Simulation summary

Cs2CdS2 [Ibam], +1.6% biaxial strain in the (010) plane, other dimensions held by PBEsol → static dielectric constant 11
BaNb2O6 [C2/m] by r2SCAN → static dielectric constant 16; vs experiment: BaNb2O6 (orthorhombic): static permittivity 30 (ceramic, at microwave frequencies)
RaSrPd2O6 [P3m1] by r²SCAN+D3(BJ) → static dielectric constant 15
KInC2O6 [R-3], +0.8% biaxial strain in the (0001) plane by r2SCAN → static dielectric constant 7
SrCaNCl [P63mc] by PBEsol → static dielectric constant 15
AgCuAl2S4 [I-42m] by r²SCAN+D3(BJ) → static dielectric constant 8
CaSnO3 [Cmcm], +2% uniaxial strain along [100] by PBEsol → static dielectric constant 14; vs experiment: unstrained CaSnO3 (Pnma): static permittivity 14 (ceramic)
PbTiO3 [R3m], on the lattice of PbHfO3 by PBEsol → static dielectric constant 80; vs experiment: unstrained PbTiO3 (tetragonal perovskite, P4mm): static permittivity 200 (298 K)
NaInO2 [P63/mmc] by PBEsol → static dielectric constant 11
BaMgAsF [P4/nmm], on the lattice of BaMgPF by r2SCAN → static dielectric constant 12
Bi2ScAlO6 [R3], +1.5% biaxial strain in the (0001) plane, other dimensions held by PBEsol → static dielectric constant 46
zinc-blende BeO, -1.5% biaxial strain in the (001) plane by PBEsol → static dielectric constant 7; vs experiment: unstrained BeO (P63mc): static permittivity 6.8 (99.5% BeO ceramic)
CsNaCdO2 [C2/m] by PBEsol → static dielectric constant 13
RaSr2Se3 [P-3m1] by r²SCAN+D3(BJ)-ATM → static dielectric constant 11
MgPb3S4 [C2/m] by PBEsol (remark: doubtful) → static dielectric constant 62
AgTlI4 [I-4], at 3 GPa by r2SCAN (remark: doubtful) → static dielectric constant 10